Task: estimate the DFT-HSE06 result for substitutional Cl at the O site in low-density amorphous InGaZnO4 (ρ = 4.75 g/cm³) (on O site, pre-defect bond distances to Ga/In/In = 1.82/2.06/2.11 Å) (remark: a learned potential made the glass; not checked against measurements; one site in one model; the ion has left its site, so it's more like an interstitial near a neutral vacancy; a lower form of another sort isn't counted).
Answer: transition level below conduction band (+1/-1) 0.07 eV